DFT-r2SCAN predicts that Cd2Ge2As3P (space group C2) has a formation energy of -0.15 eV per atom.
r2SCAN+rVV10 predicts that NbAg₂KSe₄ (space group Ama2, No. 40) has a formation energy of -0.73 eV per atom.